Computed values

## normal Al-O bond near the interface of a-HfO2 on a-Al2O3, 0.3 Å into the amorphous Al2O3 from interface 2, total charge 0, reaction: among the atoms of Al-O + H2, a step that breaks H-H and forms Hf-H, Hf-H and O-H
DFT (r2SCAN) results
remark: one path at one site in one model; a more direct path may be much lower; only H's modes are counted; not checked against measurements
ΔE_ZPE‡ (forward, H): -0.039 eV
ZPE correction to Ea,fwd with D in place of H: -0.027 eV
ΔE_ZPE,rev (H): -0.121 eV
ΔE_ZPE,rev (D): -0.086 eV
zero-point vibrational energy (ZPVE) correction to the energy of reaction, with H: 0.083 eV
ΔE_ZPE (reaction, D): 0.058 eV

## hydroxylated α-Al2O3(0001) surface (15.3 bridging OH nm⁻²), reaction O-H* + HfBr4 → O-HfBr3* + HBr (first ligand exchange), periodic surface cell, 1.37 nm²
rev-vdW-DF2//r²SCAN+rVV10 results
remark: not checked against measurements
adsorption energy prior to reaction, negative for binding: -2.41 eV
reaction energy ΔE, separated reactants → separated products: -1.42 eV
best-site reaction energy including product desorption, from separated reactants to separated products (best of the sites found): -1.72 eV
ΔE_rxn from the separated reactants to the adsorbed products, prior to desorption: -1.87 eV
E_des of the gaseous product: 0.45 eV

## (CH3)3CN adsorbed on Mo(110) precovered with 9.1 O per nm², 1.75 nm² cell
rev-vdW-DF2 results
remark: this method missed its lab check on clean surfaces
E_form (ref. CH4(g), NH3(g), H2(g)): 1.05 eV

## gaseous CH2FCH2, name: 2-fluoroethyl radical
ωB97M-V//ωB97X-D3(BJ) results
ΔE_relax (cation, neutral geometry → rearranged cation geometry): -1.55 eV
anion total energy change from the neutral's equilibrium geometry to its own (a weakly bound complex of fragments): -1.68 eV

## rutile GeO2 (space group P42/mnm), Pb on Ge's site, with the pure elements as reservoirs
hybrid DFT (HSE06) results
remark: not checked against measurements
energy of defect formation with the Fermi level at the gap centre: 4.20 eV
lowest-formation-energy charge state at midgap: 0.00 e
formation energy in the 0 charge state with the Fermi level at the valence band maximum: 4.20 eV

## amorphous Hf2Si2O5N2, reaction Si-N + H2O → Si-OH + H-N of one molecule with one Si-N bond, at one 1.78 Å bond picked for a low transition state and for a low product, with the attacked Si bonded to 3 O and 1 N, and the leaving N to 3 Si at angles of 116° and 120° to the bond
transition-state theory on r²SCAN+rVV10 results
remark: not checked against measurements; a learned potential made the glass; may be several orders of magnitude too high; the search is unsure in glasses with a metal; rough, as the saddle's unstable mode wasn't resolved; no tunnelling or back reaction
common logarithm of the rate constant in s⁻¹ at T = 25 °C, given a molecule neighboring the bond: 11.0
log10(r/s⁻¹) for the per-bond rate r at 25 °C and an equilibrium gas pressure of 1 bar: 9.1

## AlN, N interstitial adjacent to a substitutional B impurity at the Al site (N(i)–B(Al)), charge-state-specific ground-state geometry
DFT (r2SCAN) results
remark: not checked against measurements
ε(0/−1) − Ev: 2.16 eV
pressure dependence of the (0/-1) level above EV, d(ET − EV)/dP: 3 meV/GPa
linear pressure coefficient of E_CBM − ε(0/-1): 40 meV/GPa

## α-quartz SiO2, H at an interstitial site adjacent to a substitutional Hf impurity at the Si site (H(i)–Hf(Si)), charge 0, spin 1/2, about C1 symmetry, nucleus: Hf with 4 O at 1.91 to 1.93 Å and 1 H at 2.34 Å, part of the defect, 2.34 Å from the atom with the most spin
r²SCAN on HSE06 geometries results
remark: this charge is never the stable one; the isotropic part lacks core polarization
¹⁷⁷Hf isotropic hyperfine parameter a_iso: -2.65 MHz
dipolar ¹⁷⁷Hf hyperfine coupling constant T (A∥ = a_iso + 2T): 4.14 MHz

## the gas-phase dissociative electron attachment e⁻ + MgCp(SMe) → Mg(SMe) + Cp⁻
B2GP-PLYP-D3(BJ)//ωB97X-D3(BJ) results
remark: not checked against measurements
thermochemical threshold Eth(0 K): 1.73 eV

## H/Si(100)-(2×1) at one H per dimer atom, reaction Si-H* + Hf(MeCp)2Me2 → Si-Me* + HfH(MeCp)2Me (Hf(MeCp)2Me2 = dimethylbis(methylcyclopentadienyl)hafnium), at a gas pressure of 10 Pa, in a 1.18 nm² simulation cell
transition-state theory on optB88-vdW//r²SCAN+rVV10 results
remark: r2SCAN+rVV10 missed its lab check on sticking probabilities; crowded by its periodic images; with estimated vibrations
log10(net TOF / s⁻¹) at 150 °C, without competing reactions: -8.1
log10(net TOF / s⁻¹) at 250 °C, without competing reactions: -7.0
log10(net TOF / s⁻¹) at 350 °C, without competing reactions: -6.2
log10(net TOF / s⁻¹) at 450 °C, without competing reactions: -5.6

## Al3Sc (space group Pm-3m), substitutional Au impurity at the Al site (AuAl), chemical-potential range limited by precipitation of the pure elements or by vacancies forming spontaneously, without other compounds as competing phases
PBEsol on r²SCAN geometries results
remark: not checked against measurements
solution energy of Au under Al-rich conditions, relative to bulk Au: -0.78 eV
solution energy of Au under Sc-rich conditions, relative to bulk Au: -1.41 eV

## amorphous ternary oxide containing gallium and zinc in a mole ratio of 2 to 1, O atom (bonded to 2 Ga and 2 Zn; 2.63 Å from the defect) at an O vacancy (charge 0; the missing O was bonded to 3 Ga; nearest metals Ga at 1.6 Å, Ga at 1.7 Å, Ga at 2.4 Å, Ga at 2.8 Å and Zn at 3.1 Å)
DFT (r2SCAN) results
remark: such values missed their lab check; a learned potential made the glass; includes a lasting rearrangement of the glass
¹⁷O C_Q: 3.34 MHz
EFG asymmetry parameter η: 0.65